DFT results

## Cs5Cd3F11 (P4/mmm), H interstitial defect
the study of a defect in HSE06 (with r2SCAN+rVV10's lattice and size correction) results
Hi donor depth below the CBM, calculated with the HSE06 hybrid functional: 0.61 eV
defect acceptor charge transition level (CTL) relative to EV from the HSE06 hybrid functional: 5.10 eV
HSE06 energy separation between the deepest defect level and the nearest band edge: 0.61 eV
HSE06 ΔE_form(H_i, q = +1) at the top of the valence band with the chemical potential taken from H2 gas: -3.00 eV

## α-MoO3 (Pnma), interstitial H
the study of a defect in HSE06 (with r2SCAN+rVV10's lattice and size correction) results
Hi donor depth below the CBM, calculated with the HSE06 hybrid functional: 1.06 eV
defect acceptor charge transition level (CTL) relative to EV from the HSE06 hybrid functional: 3.29 eV
HSE06 energy separation between the deepest defect level and the nearest band edge: 1.06 eV
HSE06 ΔE_form(H_i, q = +1) at the top of the valence band with the chemical potential taken from H2 gas: -2.25 eV

## Bi2TiTeO8 (P-1), interstitial H
the study of a defect in HSE06 (with r2SCAN's lattice and size correction) results
Hi donor depth below the CBM, calculated with the HSE06 hybrid functional: 0.39 eV
defect acceptor charge transition level (CTL) relative to EV from the HSE06 hybrid functional: 3.03 eV
HSE06 energy separation between the deepest defect level and the nearest band edge: 0.39 eV
HSE06 ΔE_form(H_i, q = +1) at the top of the valence band with the chemical potential taken from H2 gas: -2.28 eV

## Ga2Si5O13 (C2/c), H interstitial defect
the study of a defect in HSE06 (with r2SCAN+rVV10's lattice and size correction) results
Hi donor depth below the CBM, calculated with the HSE06 hybrid functional: 1.49 eV
defect acceptor charge transition level (CTL) relative to EV from the HSE06 hybrid functional: 5.26 eV
HSE06 energy separation between the deepest defect level and the nearest band edge: 1.49 eV
HSE06 ΔE_form(H_i, q = +1) at the top of the valence band with the chemical potential taken from H2 gas: -1.92 eV

## ordered Cs0.5Na0.5F (Pnma), H interstitial defect
the study of a defect in HSE06 (on r2SCAN+rVV10's structures) results
Hi donor depth below the CBM, calculated with the HSE06 hybrid functional: 2.29 eV
defect acceptor charge transition level (CTL) relative to EV from the HSE06 hybrid functional: 5.70 eV
HSE06 energy separation between the deepest defect level and the nearest band edge: 2.29 eV

## ThTiO4 (I4_1/a), H interstitial defect
the study of a defect in HSE06 (with r2SCAN's lattice and size correction) results
Hi donor depth below the CBM, calculated with the HSE06 hybrid functional: 1.53 eV
defect acceptor charge transition level (CTL) relative to EV from the HSE06 hybrid functional: 4.36 eV
HSE06 energy separation between the deepest defect level and the nearest band edge: 1.53 eV
HSE06 ΔE_form(H_i, q = +1) at the top of the valence band with the chemical potential taken from H2 gas: -2.16 eV

## PmCd2F7 (P-1), H interstitial defect
the study of a defect in HSE06 (with r2SCAN+rVV10's lattice and size correction) results
remark: 4f levels left out
Hi donor depth below the CBM, calculated with the HSE06 hybrid functional: 0.14 eV
defect acceptor charge transition level (CTL) relative to EV from the HSE06 hybrid functional: 5.41 eV
HSE06 energy separation between the deepest defect level and the nearest band edge: 0.14 eV
HSE06 ΔE_form(H_i, q = +1) at the top of the valence band with the chemical potential taken from H2 gas: -3.22 eV

## TiSn2O6 (Pbcn), H interstitial defect
the study of a defect in HSE06 (with r2SCAN's lattice and size correction) results
Hi donor depth below the CBM, calculated with the HSE06 hybrid functional: 0.56 eV
HSE06 energy separation between the deepest defect level and the nearest band edge: 0.56 eV
HSE06 ΔE_form(H_i, q = +1) at the top of the valence band with the chemical potential taken from H2 gas: -2.62 eV

## Na3InGa2O6 (C2/m), H interstitial defect
the study of a defect in HSE06 (with r2SCAN+rVV10's lattice and size correction) results
Hi donor depth below the CBM, calculated with the HSE06 hybrid functional: 0.33 eV
defect acceptor charge transition level (CTL) relative to EV from the HSE06 hybrid functional: 4.14 eV
HSE06 energy separation between the deepest defect level and the nearest band edge: 0.33 eV
HSE06 ΔE_form(H_i, q = +1) at the top of the valence band with the chemical potential taken from H2 gas: -1.42 eV

## NaSrSmO3 (Imm2), H interstitial defect
the study of a defect in HSE06 (with r2SCAN's lattice and size correction) results
remark: 4f levels left out
Hi donor depth below the CBM, calculated with the HSE06 hybrid functional: 1.41 eV
defect acceptor charge transition level (CTL) relative to EV from the HSE06 hybrid functional: 3.66 eV
HSE06 energy separation between the deepest defect level and the nearest band edge: 1.41 eV
HSE06 ΔE_form(H_i, q = +1) at the top of the valence band with the chemical potential taken from H2 gas: -1.94 eV

## NaGaO2 (sodium gallate) (Pnma), H interstitial defect
a hydrogen-like model (on r2SCAN+rVV10's band mass) results
remark: a hydrogen-like estimate
Hi donor depth below the CBM, calculated with the HSE06 hybrid functional: 0.10 eV
HSE06 energy separation between the deepest defect level and the nearest band edge: 0.10 eV

## wulfenite (lead molybdate) (I4_1/a), H interstitial defect
the study of a defect in HSE06 (with r2SCAN+rVV10's lattice and size correction) results
Hi donor depth below the CBM, calculated with the HSE06 hybrid functional: 0.95 eV
defect acceptor charge transition level (CTL) relative to EV from the HSE06 hybrid functional: 3.47 eV
HSE06 energy separation between the deepest defect level and the nearest band edge: 0.95 eV
HSE06 ΔE_form(H_i, q = +1) at the top of the valence band with the chemical potential taken from H2 gas: -1.26 eV

## MgMo6Cl14 (R-3), H interstitial defect
the study of a defect in HSE06 (with r2SCAN+rVV10's lattice and size correction) results
Hi donor depth below the CBM, calculated with the HSE06 hybrid functional: 1.63 eV
defect acceptor charge transition level (CTL) relative to EV from the HSE06 hybrid functional: 2.46 eV
HSE06 energy separation between the deepest defect level and the nearest band edge: 1.63 eV
HSE06 ΔE_form(H_i, q = +1) at the top of the valence band with the chemical potential taken from H2 gas: 0.23 eV